First-principles data

r2SCAN+rVV10 predicts that the band of the C-C stretch of CH bonded to two C and Ru (mixed with the bend of CH bonded to two C and Ru; the lower in wavenumber of 2 such; 2 modes per cell) at the reacting site after the step O-H* + Ru(EtCp)(dmpd) → O-Ru(EtCp)* + Hdmpd (dmpd = 2,4-dimethylpentadienyl) on α-cristobalite SiO2(101) surface with 4.9 single silanol groups per nm² (slab model with a cell area of 1.6 nm²) (remark: the product may have lower forms) has a weight of the assigned motion in the band of 46 %.